Simulation summary

bcc Mo(110) / Al-terminated θ-CuAl2(110) junction, bottom-to-top order, 15:5 surface-cell match, maximum strain 2.8%, 2° twist between close-packed rows of successive crystals by r2SCAN + Landauer transport (remark: this method missed its lab check on sharp joins of pure metals; an idealized interface; may not be converged) -> RA product 1.28 fΩ m², average probability that an electron coming from the lower Mo is reflected 62.6 %, mean R for electrons entering the interface from the upper CuAl2 49.7 %, Landauer G/A 0.4380 ×10¹⁵ S/m²
gaseous ScCp2(NHMe) by PBE0-D3(BJ) -> electric dipole moment 0.34 D, HOMO energy level -6.00 eV, calculated HOMO-LUMO energy gap 4.88 eV, zero-point correction 583.9 kJ mol⁻¹, standard-state entropy at 298 K 467 J/(mol K), harmonic wavenumber of the strongest infrared band 800 cm^-1
chd adsorbed on Ru(0001), chd: 1,3-cyclohexadiene by detailed balance with unit sticking on r2SCAN+rVV10//rev-vdW-DF2 (remark: the same calculation in rev-vdW-DF2 missed its lab check on binding energies) -> log10 of the desorption rate constant in s⁻¹ at 200 °C -12.8, log10 of the desorption rate constant in s⁻¹ at 300 °C -7.4, log10 of the desorption rate constant in s⁻¹ at 400 °C -3.7
gaseous AlFCl2, name: dichlorofluoroaluminium by ωB97M-V//ωB97X-D3(BJ) -> ΔE_relax (cation, neutral geometry → cation geometry) -0.60 eV, ΔE_relax (anion, neutral geometry → anion geometry) -1.03 eV
Si–N bond-breaking reaction between H3PO4 and Si(OH)3-NHSi(OH)3 (silicon nitride in the cluster approximation) under aqueous conditions, 3 extra explicit H2O, [etchant] = 1 M, associative pathway by r2SCAN-D4/SMD//B3LYP-D4 (remark: this method missed its lab check; ωB97M-V's Si-N barriers are far below those from measured etch rates) -> maximum Gibbs energy rise from the reactants or any minimum to a later transition state at 25 °C 25.7 kJ mol⁻¹, log₁₀(k_TST/s⁻¹) per bond (25 °C, [etchant] = 1 M) 8.3
wurtzite AlN with Ga on 66.7% of the cation sites, stress-free, one quasi-random Ga32Al16N48 cell, lowest unconstrained path found for polarization reversal in 48 formula units by HSE06 on r2SCAN+rVV10 geometries (remark: not checked against measurements) -> polarization switching barrier 104.9 meV per formula unit
polar Pca2₁ HfO2 containing Be on 6.25% of cation sites together with compensating O-site vacancies on 3.12% of O sites, 0 GPa, Hf30Be2O62 quasirandom supercell, single configuration by LDA (remark: not checked against measurements) -> average high-frequency dielectric constant ε∞ 4.98
gaseous WO(OH)⁻, triplet, anion of: hydroxooxotungsten by ωB97M-V//ωB97X-D3(BJ) (remark: the singlet is spin-contaminated, so the true gap is probably about twice this; a ground state's spin is unsure) -> triplet-to-singlet electronic energy change 0.36 eV
gas-phase dissociative electron attachment e⁻ + SiCpH3 → SiH3 + Cp⁻ by PBE0-D3(BJ)//ωB97X-D3(BJ) (remark: not checked against measurements) -> thermochemical threshold at 0 K 1.13 eV
N at O's lattice site in an m-HfO2(010) stack between TiN(001) electrodes, in monoclinic HfO2, 10.0 Å from the outermost electrode layer at interface 1, site with 3 Hf nearest neighbours, areal density 9.4×10¹³ cm⁻² by r2SCAN (remark: one site in one model; not checked against measurements) -> E_f(EF,electrode) relative to molecular N2 and molecular O2 3.20 eV
monoclinic HfO2 (space group #14), interstitial C atom, total magnetic moment 1 μB for q = +3 and 0 μB for q = +2, metastable configuration at q = +3 by r2SCAN (remark: one charge is never the lowest (negative U); the host also self-traps holes; from an extrapolated curve; such barriers missed their lab check, and real ones can be far lower) -> non-radiative hole-capture barrier by Marcus theory, starting from charge state +2 0.20 eV
amorphous In-Ga-Zn oxide (In:Ga:Zn = 1:4:1), Ga atom (with a share of the trapped electrons; neighbours O at 1.85, 1.88 and 2.08 Å; nearest metal In at 2.65 Å; 3.49 Å from the defect) at interstitial H (charge -1; as a hydroxyl; nearest metals Ga at 2.4 Å, In at 2.4 Å, Ga at 2.6 Å, Ga at 2.7 Å and Ga at 3.3 Å) by HSE06 ΔSCF on r2SCAN geometries (remark: not checked against measurements; a learned potential made the glass; metals trap two of the electrons, and in HSE06 such forms are almost never as stable as charge +1; includes a lasting rearrangement of the glass; without the cell's charged background, about 0.2 eV higher per unit of positive charge) -> Ga 2p XPS binding energy shift vs. the mean over Ga atoms in the defect-free film -0.76 eV
bare (100) face of TiN, reaction MoCl5 → MoCl4* + Cl* at a full inhibitor layer of methanethiol (bound by MeSH → CH3S* + ½ H2; 6.2 per nm²), less one molecule per cell,, cell footprint 1.78 nm², gas pressure set to 10 Pa by transition-state theory on r2SCAN+rVV10 (remark: not checked against measurements; from a constrained structure, not a true saddle; its electronic state is in doubt; other bonds change too; the adsorbed precursor is ionized, so this holds only at about one per cell; the product can fall back, so it assumes a further step that takes 1 s; the rate leaves out the wait in a deeper state, so may be far too fast; the top may be a constrained point on the way into the layer; with estimated vibrations) -> log₁₀ of the net reaction rate per surface site (s⁻¹) at 250 °C, side reactions ignored 4.1, log₁₀ of the net reaction rate per surface site (s⁻¹) at 400 °C, side reactions ignored 3.6, log₁₀ of the net reaction rate per surface site (s⁻¹) at 550 °C, side reactions ignored 0.3
the gas-phase dissociation CFClBr⁺ → CClBr⁺ + F by ωB97M-V//ωB97X-D3(BJ) (remark: not checked against measurements) -> energy change on dissociation at 0 K 5.16 eV
gaseous OsH3⁺, cation of: osmium trihydride by ωB97M-V//ωB97X-D3(BJ) -> multiplicity of the electronic ground state 3
HfCl4 adsorbed on H-terminated Ge(110), with one H on each top Ge atom, 0.74 intact molecules per nm² by r2SCAN+rVV10 -> shortest adsorbate-surface Hf(ads)···H(surf) contact (non-bonded) 2.84 Å, largest-magnitude change in Hf-Cl bond length on adsorption (signed) 0.009 Å
single Mo adatom on Cu(111) with W in a quarter of its top layer by r2SCAN+rVV10 (remark: not checked against measurements; the adatom is metastable, as it's lower once it enters or rearranges the surface; it may sink or react before it hops; functionals disagree on its spin; the added element's arrangement is assumed) -> surface exchange barrier 0.667 eV
the gas-phase reaction WH6 → WH5 + H by a collision-limit estimate on CCSD(T)//PBE0-D3(BJ) (remark: not checked against measurements) -> upper-limit estimate of log10(k∞ / s⁻¹) at T = 200 °C -12.7, upper-limit estimate of log10(k∞ / s⁻¹) at T = 300 °C -7.4, upper-limit estimate of log10(k∞ / s⁻¹) at T = 400 °C -3.7
gas-phase reaction AlF3(NH2Me) → AlF3 + MeNH2 by a collision-limit estimate on CCSD(T)//PBE0-D3(BJ) (remark: not checked against measurements) -> upper-limit estimate of log10(k∞ / s⁻¹) at T = 200 °C -1.9, upper-limit estimate of log10(k∞ / s⁻¹) at T = 300 °C 1.5, upper-limit estimate of log10(k∞ / s⁻¹) at T = 400 °C 3.9
bare Pt(111), reaction MoCl5 → MoCl4* + Cl*, 1.07 nm² cell, gas at 10 Pa by transition-state theory on r2SCAN+rVV10 (remark: this method missed its lab check on sticking probabilities; its electronic state is in doubt) -> log kb (base 10, backward reaction, s⁻¹) at 250 °C 9.5
HfCl2(OSiH3) + Cl⁺ + 2e⁻ channel in the electron ionization of gas-phase HfCl3(OSiH3) by r2SCAN-D4//ωB97X-D3(BJ) (remark: not checked against measurements) -> thermochemical threshold at 0 K 18.31 eV
gas-phase ion-pair formation e⁻ + Ru(allyl)I(CO)3 → Ru(allyl)(CO)3⁺ + I⁻ + e⁻ by PBE0-D3(BJ)//ωB97X-D3(BJ) (remark: not checked against measurements) -> thermochemical threshold at 0 K 6.27 eV
the reaction cyclo[CH(O)CHCHCHCHCH]* → cyclo[CCHCH(O)CHCHCH]* + H* on Ir(211) by harmonic transition-state theory on rev-vdW-DF2 (remark: this method missed its lab check on barriers) -> log10(kf/s⁻¹) at 200 °C 6.2, log10(kf/s⁻¹) at 300 °C 7.3, log10(kf/s⁻¹) at 400 °C 8.2, common logarithm of the rate constant of the back reaction in s⁻¹ per site, at 300 °C and unit coverages 8.2
amorphous InGaZnO4 (a-InGaZnO4), O atom (of a hydroxyl; neighbours Ga at 2.11 Å (which has 5 O), Zn at 2.11 Å (6 O), In at 2.19 Å (5 O); H at 0.969 Å; 0.97 Å from the defect) at interstitial H (charge +1; as a hydroxyl; nearest metals Ga at 2.6 Å, In at 2.6 Å, Zn at 2.6 Å, Zn at 2.9 Å and Ga at 3.2 Å) by r2SCAN (remark: such values missed their lab check; a learned potential made the glass; includes a lasting rearrangement of the glass) -> NQCC C_Q for ¹⁷O -5.74 MHz, η (EFG) 0.51
amorphous mixed oxide of indium, gallium and zinc in the atomic proportions 5:1:3, Ga atom (bonded to 4 O; 3.22 Å from the defect) at interstitial H (charge -1; as H on metal; nearest metals Zn at 1.7 Å, In at 1.8 Å, Zn at 2.6 Å, Zn at 3.1 Å and Ga at 3.2 Å) by r2SCAN (remark: such values missed their lab check; a learned potential made the glass; usually not the lowest form at this charge) -> C_Q(⁷¹Ga) 6.5 MHz, η (EFG) 0.67
gas-phase dissociative electron attachment e⁻ + Hf(NMe2)2 → Hf(NMe2) + NMe2⁻ by PBE0-D3(BJ)//ωB97X-D3(BJ) (remark: not checked against measurements) -> thermochemical threshold at 0 K 3.42 eV
reaction 3 Ir(CH2CHCH2)(CO)3(g) + 10 SiH3Cl(g) → Ir3Si5(s) + 3 CH3CHCH2(g) + 5 SiCl2(g) + 9 CO(g) + 27/2 H2(g) by r2SCAN+rVV10//rev-vdW-DF2 (remark: this method missed its lab check, putting depositions too far uphill) -> ΔE_elec of reaction 6.63 eV, reaction free energy at 200 °C with each gas at 1 bar -4.94 eV, reaction free energy at 300 °C with each gas at 1 bar -7.14 eV, reaction free energy at 400 °C with each gas at 1 bar -9.34 eV
c-Si, Au hopping between interstitial positions, path: the lowest for long-range travel, charge +1 by PBEsol (remark: the same calculation in r2SCAN missed its lab check) -> activation volume for migration (positive when the barrier increases with pressure) -3.5 Å3, slope of migration energy vs. tensile biaxial strain in the (001) plane 25 meV/%, lowest (signed) strain coefficient of the migration energy among orientations, under uniaxial tension along [110] 6 meV/%, (∂Em/∂ε)_max over orientations, uniaxial stress along [110], tension positive 17 meV/%
bare (10-10) face of AlN, surface Al atom (bonded to 3 N, and to O of the adsorbate; 0.1 Å above the adsorbate-free surface's top heavy atom) beside intact adsorbed acetylacetone (enol), adsorbed at an areal density of 1.08/nm² by HSE06 ΔSCF on r2SCAN+rVV10 geometries (remark: its lab check passed, but had no case like this; at best metastable, as a reacted form is lower) -> Al 2p3/2 binding energy shift relative to the substrate peak 0.93 eV
fluorite CaF2, O replacing F, chemical potentials referenced to the elemental phases by r2SCAN with HSE06 band edges (remark: not checked against measurements) -> defect formation energy at mid-gap 3.76 eV, equilibrium charge state for a mid-gap Fermi level -1 e
isolated system of one neutral sulfur atom and one neutral zirconium atom, lowest electronic state found, classical scattering, repulsive part of the potential, vs. center-of-mass energy by scalar-relativistic PBE0 (remark: not checked against measurements) -> momentum-transfer cross section at 100 eV 3.95 Å², momentum-transfer cross section at 300 eV 2.38 Å², momentum-transfer cross section at 1000 eV 1.16 Å², momentum-transfer cross section at 3000 eV 0.555 Å²
reaction of the F⁻ anion with Si(OH)3–N(CH3)2 (model compound for SiCN) that cleaves the Si–N linkage in water, 3 extra explicit H2O, [etchant] = 1 M, associative pathway by ωB97M-V/C-PCM//B3LYP-D4 (remark: this method missed its lab check) -> Gibbs free energy of the reactant complex relative to the separated reactants at 25 °C 20.0 kJ mol⁻¹, Gibbs free energy of the first transition state (Si-F bond formation) relative to the separated reactants at 25 °C 51.8 kJ mol⁻¹, Gibbs free energy change for forming the intermediate adduct from the separated reactants at 25 °C 4.2 kJ mol⁻¹, G_rel(TS2) at 25 °C (Si–N bond rupture, isolated reactants = 0) 7.5 kJ mol⁻¹, Gibbs energy ΔG of the post-reactive complex relative to the reactants at infinite separation (25 °C) -8.5 kJ mol⁻¹